gaseous bis(tert-butyl)tellurium (Te(tBu)2), C atom (bonded to 3 C and Te; one of 2 alike), isolated molecule; r2SCAN+rVV10; C-C bond length (min): 1.52 Å; maximum C–C bond length: 1.53 Å; C–Te bond length: 2.21 Å
(2×2)-O/Ru(0001) (0.25 ML, hcp hollow), C atom (in C8H10O2Ru; bonded to 3 C and Ru; one of 2 alike) of the adsorbed product of the step Ru(dmbd)(CO)3 → Ru(dmbd)(CO)2* + CO* (dmbd = 2,3-dimethylbutadiene), coverage 0.99 per nm²; r2SCAN+rVV10 (remark: the product may have lower forms); C-C bond length (min): 1.42 Å; maximum C–C bond length: 1.50 Å; C–Ru bond length: 2.21 Å; perpendicular height above the outermost heavy atom of the adsorbate-free substrate: 3.3 Å
2×1-reconstructed Si(100) slab with both atoms of every dimer singly Cl-terminated, C atom (in C6H10; bonded to 2 C, and to Cl of the surface) of reacted 3-hexyne (turned into C6H10Cl (with Cl from the slab, on Si)), coverage 0.85 per nm²; r2SCAN+rVV10 (remark: other products may be lower); C-C bond length (min): 1.34 Å; maximum C–C bond length: 1.49 Å; carbon–chlorine bond distance to the surface: 1.76 Å; perpendicular height above the outermost heavy atom of the adsorbate-free substrate: 0.5 Å
silylated SiO2 (α-cristobalite, (101) face) with 2.4 –OSi(CH₃)₃ and 2.4 residual OH per nm², C atom (in C4F6; bonded to 2 C and F) of reacted hexafluorobutadiene (turned into C5H3F6 (with CH3 from the slab, on Si)), coverage 0.61 per nm²; r2SCAN+rVV10 (remark: one of several forms of this termination; other products may be lower); C-C bond length (min): 1.33 Å; maximum C–C bond length: 1.49 Å; C–F bond length: 1.35 Å; perpendicular height above the outermost heavy atom of the adsorbate-free substrate: 0.1 Å